Computed values

O2 on unpassivated TiN(100), 0.86 intact molecules per nm²
functional: r2SCAN+rVV10
energy cost of deforming the surface to its adsorbed geometry: 1.28 eV
adsorbate deformation energy: 1.07 eV
adsorbate-slab interaction energy, excluding deformation energies: -5.56 eV
E_ads,nl (nonlocal dispersion part of the adsorption energy): -0.14 eV
ZPE change on adsorption: 0.06 eV
maximum harmonic frequency of the adsorbate: 888 cm⁻¹

fragmentation of surface-bound C2H5 into surface-bound CH3 and CH2 on the silicon-terminated (10-11) face of MoSi2 in its hexagonal form
functional: rev-vdW-DF2
C–C separation in the transition state of the bond undergoing scission: 2.19 Å
magnitude of the TS imaginary frequency with the slab atoms held fixed: 529 cm⁻¹
q_Bader(ads) at the TS: -0.92 e
ZPE correction to the forward barrier: -0.12 eV